DFT results

Calculations on monoclinic HfZrTa₂Si₂ (Cm) with HSE03 yield a V/N of 17.3 A^3/atom. Calculations on trigonal Mg₂HgZn₅Se₈ (P3m1) with DFT (PBEsol) yield a V/N of 24.0 A^3/atom. Calculations on orthorhombic K₂Li₄BiSb (Pmm2) with HISS yield a compression modulus of 17 GPa. With DFT-LDA, we obtain for rhombohedral Pd₃Al (R-3m) a density of electronic states g(E) within roughly 0.4 eV on either side of the Fermi level of 0.748 states/eV per atom. With r2SCAN meta-GGA, we obtain for BeCd3Se2Te2 (Cmm2) a calculated VBM–CBM gap of 1.35 eV. Calculations on CdZn5S3Se3 (P3m1) with r2SCAN meta-GGA yield a length of lattice vector a of 3.961 Å, a cell parameter along the c axis of 19.50 Å, a ρ_calc of 4.843 g/cm³ and an average nearest-neighbor distance of 2.394 Å. With DFT (PBEsol), we obtain for cubic Mo₆Sn₂O (Fm-3m) a compression modulus of 218 GPa. With r2SCAN meta-GGA, we obtain for tetragonal Rh₃Sn (I4/mmm) (biaxially strained by -1% in the (100) plane) (remark: without LO-TO splitting) an ω_max(Γ) of 226 1/cm. With r2SCAN meta-GGA, we obtain for rhombohedral In₄NAs₃ (R3m) a density of electronic states g(E) within roughly 0.2 eV on either side of the Fermi level of 0.080 states/eV per atom. Calculations on rhombohedral RbTlPb₂Cl₆ (R3) with DFT (PBEsol) yield a lowest optical phonon frequency at Γ (imaginary shown as negative) of 38.72 1/cm. With SCAN, we obtain for trigonal GaB₂NP₂ (P3m1) (in the GaB₂NAs₂ lattice) a calculated VBM–CBM gap of 0.90 eV. With rVV10, we obtain for trigonal SnCdTe₂ (P3m1) a V/N of 38.0 A^3/atom. Calculations on LaAgOS (P4/nmm) with GW (G0W0@HSE06) yield a calculated minimum vertical band gap of 2.557 eV. Calculations on monoclinic K₂CaI₂Br₂ (Cm) with DFT (PBEsol) yield a V/N of 36.4 A^3/atom. With optB88-vdW, we obtain for monoclinic Li₃Tl₂Br₅ (C2/m) a V/N of 27.6 A^3/atom. With mBJ, we obtain for rhombohedral ZnCrF₆ (R-3) (under uniaxial strain of +2.4% in the [0001] direction) a calculated VBM–CBM gap of 3.08 eV. With HSE06 hybrid DFT, we obtain for orthorhombic Na₂GeBr₃Cl (Amm2) (remark: doubtful: the cell and its end members may not have kept one structure) an E_mix (ref. Na₂GeBr₄ and Na₂GeCl₄, both Cmmm) of 6.335 meV atom⁻¹. Calculations on rhombohedral LaPtCuGa (R3m) with vdW-DF-cx yield a V/N of 19.9 A^3/atom. With r2SCAN meta-GGA, we obtain for tetragonal BaFe₂C₂ (I4/mmm) ((001) biaxial strain, ε_∥ = +3%, ε_⊥ = 0) (remark: without LO-TO splitting) an ω_max(Γ) of 566 1/cm. Calculations on monoclinic W₂NbMo₅ (C2/m) with r2SCAN meta-GGA yield an electron-phonon coupling constant λ of 0.288 and an electron MFP at room temperature of 17.88 nm. With r²SCAN+rVV10, we obtain for WTi2SiC4 (P3m1) a calculated VBM–CBM gap of 0.00 eV. With DFT-LDA, we obtain for Ta2V3Mo (R-3m) a density of electronic states g(E) within roughly 0.2 eV on either side of the Fermi level of 0.625 states/eV per atom. With DFT (PBEsol), we obtain for orthorhombic CsMgAuTe₂ (Cmme) a static dielectric constant κ of 10.8. With evGW@r²SCAN, we obtain for triclinic MgGaAlSeSTe₂ (P1) ((010) biaxial strain, ε_∥ = +1.5%, ε_⊥ = 0) a calculated VBM–CBM gap of 3.39 eV. With HSE12, we obtain for tetragonal Cu₃Al (I4/mmm) a density of electronic states g(E) within roughly 0.2 eV on either side of the Fermi level of 0.230 states/eV per atom and a ⟨v_F⟩ of 13.88 10⁵ m/s. Calculations on tetragonal SrCa₂Cu (P4mm) with DFT-LDA yield a formation energy of 0.01 eV per atom. With r²SCAN+rVV10, we obtain for orthorhombic Ra₂Zn₄AsP₃ (Amm2) a calculated VBM–CBM gap of 0.19 eV. Calculations on rhombohedral NaNCO (R-3) with DFT-LDA yield a formation energy of -0.30 eV per atom. Calculations on rhombohedral Sc₂YGaN₄ (R3m) (in the Sc₂InGaN₄ lattice) with r2SCAN meta-GGA (remark: without LO-TO splitting) yield an ω_max(Γ) of 681 1/cm. With DFT (PBEsol), we obtain for trigonal Hf₂N₂S (P-3m1) (under uniaxial strain of +1.5% in the [0001] direction) an elastic strain energy of 2.117 meV atom⁻¹ and a uniaxial stress (tension positive) of 3.441 GPa. Calculations on hexagonal BaNi₃Ga₂ (P6/mmm) with DFT (PBEsol) yield an elastic stiffness coefficient c33 of 190.6 GPa, an elastic stiffness coefficient c44 of 51.13 GPa, an intraband plasma frequency ω_p (isotropic average) of 4.306 eV, an unscreened plasma energy in the basal plane of 2.618 eV, an ω_p ∥ c of 6.473 eV and an orientation-averaged ρλ product of 16.07 10⁻¹⁶ Ω m². With r2SCAN meta-GGA, we obtain for η-AuSn₄ (Ccce) ((001) biaxial strain, ε_∥ = +1.6%, ε_⊥ = 0) a density of electronic states g(E) within roughly 0.2 eV on either side of the Fermi level of 0.430 states/eV per atom, an elastic strain energy of 5.617 meV atom⁻¹ and an average of the two in-plane principal stresses (tension taken as positive) of 1.981 GPa.